First-principles data

Within HSE03, a sheet of 1T-SnSe2 [P-3m1] (4 layers) is found to have a calculated bandgap energy of 1.02 eV. In experiments on bulk SnSe2 (CdI2 type (C6), P-3m1), the band gap is 1.0 eV (indirect).